{"compound": "wurtzite gallium mononitride", "space_group": "P63mc, hexagonal", "system": "Rh_Ga center, charge +1, spin 1/2, about C1 symmetry, nucleus: Ga with 4 N at 1.93 to 1.98 Å, 3.25 Å from the atom with the most spin", "method": "DD-PBE0 on HSE06 geometries", "remark": "the isotropic part lacks core polarization", "isotropic ⁶⁹Ga hyperfine coupling a [MHz]": 33.2, "axial ⁶⁹Ga hyperfine coupling b (A∥ = a + 2b) [MHz]": 2.98}
{"compound": "monoclinic gallium sesquioxide", "system": "V_Ga–Sn_Ga pair, charge -1, spin 1/2, on the Ga site with 4 O at a mean 1.84 Å and the Ga site with 4 O at a mean 1.84 Å, about Cs symmetry, nucleus: Ga with 6 O at 1.93 to 2.11 Å, 1.99 Å from the atom with the most spin, mean of 2 alike", "method": "HSE06", "remark": "this charge is never the stable one; the isotropic part lacks core polarization", "isotropic ⁶⁹Ga hyperfine coupling a [MHz]": -83.7, "axial ⁶⁹Ga hyperfine coupling b (A∥ = a + 2b) [MHz]": -0.75}